Task: estimate the DFT-PBEsol result for yttrium on the scandium site in Cu2ScO4 in C2/c (sublattice concentration 1/4) (remark: doubtful: it relaxed to a cell whose proportions differ from the given one's by over 8%).
Answer: density of electronic states g(E) within roughly 0.4 eV on either side of the Fermi level 0.406 states/eV per atom, spin polarization near the Fermi level 26.87 %, net μ_spin per cell 3.28 μB and max. atomic spin moment ms 0.243 μB